First-principles data

[DFT (PBEsol)] Ga4P2AsSb (space group I-4), -0.8% biaxial strain in the (110) plane: perpendicular strain ε_⊥ along the (110) normal = 0.467 %
[DFT (PBEsol)] Ti4Ru5Ni (space group P4/mmm), -1.5% biaxial strain in the (110) plane: perpendicular strain ε_⊥ along the (110) normal = 1.219 %
[r2SCAN meta-GGA] PbVO3 (space group P4mm), -0.8% biaxial strain in the (110) plane: perpendicular strain ε_⊥ along the (110) normal = 0.302 %
[DFT (PBE)] Ni5Au3 (space group I4/mmm), -1% biaxial strain in the (110) plane: perpendicular strain ε_⊥ along the (110) normal = 1.262 %
[r2SCAN meta-GGA] ScSi2NbO8 (space group I-4m2), -1.2% biaxial strain in the (110) plane: perpendicular strain ε_⊥ along the (110) normal = 1.349 %
[PBE+D3(BJ)] In2SbBi (space group P4mm), +1.2% biaxial strain in the (110) plane: perpendicular strain ε_⊥ along the (110) normal = -0.896 %
[DFT (PBEsol)] La3In4Ge (space group I4/mcm), +1.5% biaxial strain in the (110) plane: perpendicular strain ε_⊥ along the (110) normal = -1.975 %
[DFT (PBEsol)] In8PAs7 (space group I-42m), +1.5% biaxial strain in the (110) plane: perpendicular strain ε_⊥ along the (110) normal = -1.071 %
[DFT (PBE)] rutile (titanium dioxide), +1.2% biaxial strain in the (110) plane: perpendicular strain ε_⊥ along the (110) normal = -0.419 %
[DFT (PBEsol)] ScAlN2 (space group P4/mmm), +0.8% biaxial strain in the (110) plane: perpendicular strain ε_⊥ along the (110) normal = -0.477 %
[DFT (PBE)] iridium oxide (space group P42/mnm), +1.5% biaxial strain in the (110) plane: perpendicular strain ε_⊥ along the (110) normal = -0.757 %
[DFT (PBEsol)] KLaIrO4 (space group I4mm), -0.75% biaxial strain in the (110) plane: perpendicular strain ε_⊥ along the (110) normal = 0.725 %
[DFT (PBE)] Co3Ni3Cd2C2 (space group P4mm), +0.5% biaxial strain in the (110) plane: perpendicular strain ε_⊥ along the (110) normal = -0.471 %
[DFT (PBE)] ScMn5Sn2C2 (space group I4/mmm), +1.5% biaxial strain in the (110) plane: perpendicular strain ε_⊥ along the (110) normal = -1.726 %
[DFT (PBEsol)] CeMo2CSi2 (space group P4/mmm), +1% biaxial strain in the (110) plane: perpendicular strain ε_⊥ along the (110) normal = -0.828 %
[DFT (PBEsol)] Ba2TiTaO6 (space group P4/mmm), -2% biaxial strain in the (110) plane: perpendicular strain ε_⊥ along the (110) normal = 1.364 %
[r2SCAN meta-GGA] BaSr2Nb3O9 (space group P4/mmm), +1.6% biaxial strain in the (110) plane: perpendicular strain ε_⊥ along the (110) normal = -1.315 %
[DFT (PBEsol)] HfZr2NbO8 (space group P-4m2), -1% biaxial strain in the (110) plane: perpendicular strain ε_⊥ along the (110) normal = 0.493 %
[DFT (PBEsol)] fct PtFe, -1.5% biaxial strain in the (110) plane (remark: not the ground state): perpendicular strain ε_⊥ along the (110) normal = 1.723 %
[r2SCAN meta-GGA] HgZnAl6 (space group P4/mmm), -2.4% biaxial strain in the (110) plane: perpendicular strain ε_⊥ along the (110) normal = 2.557 %
[DFT (PBE)] WMoCuAl5 (space group P4/mmm), +1.5% biaxial strain in the (110) plane: perpendicular strain ε_⊥ along the (110) normal = -0.404 %
[DFT (PBEsol)] TiNiCu2Al8 (space group P422), -1.2% biaxial strain in the (110) plane: perpendicular strain ε_⊥ along the (110) normal = 1.343 %
[DFT (PBE)] Ba2ZrTiO6 (space group P4/mmm), -1% biaxial strain in the (110) plane: perpendicular strain ε_⊥ along the (110) normal = 0.628 %
[DFT (PBE)] lanthanum copper oxysulfide (space group P4/nmm), +1% biaxial strain in the (110) plane: perpendicular strain ε_⊥ along the (110) normal = -0.782 %